Simulation summary

Formula  Space group  Functional  Volume [Å³ per atom]
Al₇P₂As₃Sb₂  #160  hybrid DFT (HSE06)  23.9